Computed values

Crystal & Symmetry & System & Theory & Remark & Result \\
\hline
PtNi$_3$Ge$_2$Si$_2$ & P4mm & -1% biaxial strain in the (001) plane & GGA-PBEsol & - & DOS within ~0.2 eV of E$_F$ 0.324 states/eV per atom \\
Pt-Zn-Al compound PtZnAl$_4$ & I422 & -1.6% uniaxial strain along [001] & GGA-PBEsol & - & DOS within ~0.2 eV of E$_F$ 0.338 states/eV per atom \\
La$_2$IrAuSi$_2$ (lanthanum iridium gold silicide) & Imm2 & -3% uniaxial strain along [100] & GGA-PBEsol & - & DOS within ~0.2 eV of E$_F$ 0.703 states/eV per atom; energy difference ΔE with respect to the unstrained lattice 5.984 meV/atom; longitudinal stress in uniaxial tension (+) or compression (−) -2.978 GPa \\
VNbO$_4$ (vanadium niobium oxide) & Cmmm & +1.2% biaxial strain in the (001) plane & GGA-PBEsol & - & DOS within ~0.2 eV of E$_F$ 0.530 states/eV per atom; spin polarization ratio near the Fermi energy 80.27 %; max. atomic spin moment m$_s$ 1.455 μB; energy difference ΔE with respect to the unstrained lattice 3.262 meV/atom; average in-plane stress (tensile positive) 4.430 GPa \\
HfVN$_2$ (hafnium vanadium nitride) & P4/mmm & - & GGA-PBE & not the ground state & DOS within ~0.2 eV of E$_F$ 0.698 states/eV per atom; average electron speed at the Fermi level 3.637 10⁵ m/s; spin polarization ratio near the Fermi energy 49.65 %; Hill shear modulus 151.5 GPa; Young's modulus E in the Hill approximation 376.2 GPa; elastic tensor component C$_{11}$ 449.4 GPa \\
TaW2 & Fmmm & - & PW91 & - & DOS within ~0.2 eV of E$_F$ 0.441 states/eV per atom; average electron speed at the Fermi level 7.911 10⁵ m/s \\
Pt$_6$SnSi$_2$ (platinum tin silicide) & P$\bar{6}$2m & - & GGA-PBEsol & - & DOS within ~0.2 eV of E$_F$ 0.206 states/eV per atom \\
Co3NiSi4 & R3 & on the lattice of Co3PdSi4 & r2SCAN+rVV10 & - & DOS within ~0.2 eV of E$_F$ 0.403 states/eV per atom \\
ZrTaSiGe & Pmmm & on the lattice of TiTaSiGe & GGA-PBE & - & DOS within ~0.2 eV of E$_F$ 0.420 states/eV per atom \\
Ag-Al compound AgAl$_3$ & Pm$\bar{3}$m & - & optB88-vdW & - & DOS within ~0.2 eV of E$_F$ 0.346 states/eV per atom; average electron speed at the Fermi level 13.33 10⁵ m/s \\
Pd-Ag-Au-In compound PdAgAuIn & P3m1 & - & GGA-PBE & - & DOS within ~0.2 eV of E$_F$ 0.350 states/eV per atom; average electron speed at the Fermi level 8.667 10⁵ m/s \\
C15 ScAl$_2$ & Fd$\bar{3}$m & - & rSCAN & - & DOS within ~0.2 eV of E$_F$ 0.553 states/eV per atom \\
AgNi & P4/mmm & +2.4% uniaxial strain along [001], other dimensions held & r²SCAN & - & DOS within ~0.2 eV of E$_F$ 1.026 states/eV per atom; average electron speed at the Fermi level 3.502 10⁵ m/s; spin polarization ratio near the Fermi energy -67.31 %; max. atomic spin moment m$_s$ 0.443 μB \\
aluminium antimonide & Pmmn & -1.6% biaxial strain in the (100) plane & GGA-PBE & - & DOS within ~0.2 eV of E$_F$ 0.482 states/eV per atom; average electron speed at the Fermi level 7.135 10⁵ m/s; energy difference ΔE with respect to the unstrained lattice 3.620 meV/atom; average in-plane stress (tensile positive) -1.494 GPa \\
In-Sn compound In$_5$Sn & R32 & - & GGA-PBEsol & doubtful: the k-mesh, or the interpolation on it, may be too coarse & DOS within ~0.2 eV of E$_F$ 0.494 states/eV per atom \\
Ga-Al compound GaAl & R$\bar{3}$m & -3% biaxial strain in the (10-10) plane & GGA-PBEsol & - & DOS within ~0.2 eV of E$_F$ 0.373 states/eV per atom; average in-plane stress (tensile positive) -2.029 GPa \\
Ge2ScSbTe5 & R3m & - & r2SCAN+rVV10 & doubtful & DOS within ~0.2 eV of E$_F$ 0.133 states/eV per atom \\
CoV$_2$Se$_4$ (cobalt vanadium selenide) & C2/m & +1% uniaxial strain along [100] & GGA-PBEsol & - & DOS within ~0.2 eV of E$_F$ 0.757 states/eV per atom; energy difference ΔE with respect to the unstrained lattice 0.857 meV/atom; longitudinal stress in uniaxial tension (+) or compression (−) 1.628 GPa \\
Pb$_2$BiNbO$_6$ (lead bismuth niobium oxide) & P4/mmm & - & LDA & - & DOS within ~0.2 eV of E$_F$ 0.178 states/eV per atom \\
Ni$_4$GeSi$_3$ & Pm & - & GGA-PBE & - & DOS within ~0.2 eV of E$_F$ 0.301 states/eV per atom \\
GeSiCSn & R3m & +2% uniaxial strain along [0001] & LDA & - & DOS within ~0.2 eV of E$_F$ 0.050 states/eV per atom; energy difference ΔE with respect to the unstrained lattice 5.006 meV/atom; longitudinal stress in uniaxial tension (+) or compression (−) 4.413 GPa \\
LiLaAg2 & P4/mmm & -1.6% uniaxial strain along [110] & GGA-PBEsol & - & DOS within ~0.2 eV of E$_F$ 0.640 states/eV per atom; average electron speed at the Fermi level 5.240 10⁵ m/s \\
HfTiTe4 & P-3m1 & - & r²SCAN & - & DOS within ~0.2 eV of E$_F$ 0.323 states/eV per atom \\
Hf-V-W-Mn compound Hf$_2$VWMn$_4$ & R$\bar{3}$m & - & AM05 & - & DOS within ~0.2 eV of E$_F$ 0.656 states/eV per atom; max. atomic spin moment m$_s$ 0.004 μB \\
Gd-Pt-Hg-Zn compound GdPtHgZn & F$\bar{4}$3m & - & PBEsol+U & - & DOS within ~0.2 eV of E$_F$ 0.531 states/eV per atom; average electron speed at the Fermi level 7.263 10⁵ m/s; spin polarization ratio near the Fermi energy 2.73 %; max. atomic spin moment m$_s$ 7.064 μB \\
Ni-Ga compound Ni$_2$Ga & P6$_3$/mmc & - & revPBE & doubtful & DOS within ~0.2 eV of E$_F$ 0.522 states/eV per atom \\
HfWZr2Si4 & Pm & -2% uniaxial strain along [010] & GGA-PBEsol & - & DOS within ~0.2 eV of E$_F$ 0.450 states/eV per atom; energy difference ΔE with respect to the unstrained lattice 3.059 meV/atom; longitudinal stress in uniaxial tension (+) or compression (−) -3.184 GPa \\
NbWS$_4$ (niobium tungsten sulfide) & P$\bar{6}$m2 & +1.5% biaxial strain in the (0001) plane & PBE+D3(BJ) & - & DOS within ~0.2 eV of E$_F$ 0.443 states/eV per atom; energy difference ΔE with respect to the unstrained lattice 7.269 meV/atom; average in-plane stress (tensile positive) 3.963 GPa \\
A15 triniobium aluminide & - & - & GGA-PBEsol & - & DOS within ~0.2 eV of E$_F$ 1.463 states/eV per atom \\
PbGeS$_2$Se$_2$ & - & nanosheet & revPBE & - & DOS within ~0.2 eV of E$_F$ 0.241 states/eV per atom \\
VSi4C5 & Imm2 & - & r²SCAN & - & DOS within ~0.2 eV of E$_F$ 0.224 states/eV per atom; spin polarization ratio near the Fermi energy 99.49 %; max. atomic spin moment m$_s$ 0.759 μB \\
W-Re compound W$_2$Re & Fmmm & +2% biaxial strain in the (001) plane, other dimensions held & GGA-PBEsol & - & DOS within ~0.2 eV of E$_F$ 0.798 states/eV per atom; average electron speed at the Fermi level 6.342 10⁵ m/s; energy difference ΔE with respect to the unstrained lattice 28.26 meV/atom; average in-plane stress (tensile positive) 14.10 GPa \\